First-principles data

formula  symmetry  system  method  mean distance from Ir to its 10 nearest neighbours [Å]
IrPtSi2  Pmc21  3 + 3 superlattice  r2SCAN  2.641